Computed values

Formula; Symmetry; Method; Enthalpy of formation [eV per atom]
AgGaNb2S5; Pmn21; r2SCAN+rVV10; -1.00
tetragonal ordered Rb0.75K0.25AlF4; P-4, no. 81; r2SCAN; -3.58
Ba8Se5S2; I4/mmm; r2SCANh; -2.25
monoclinic Cu2MgSiTe3S; Cm, no. 8; r2SCAN+rVV10; -0.42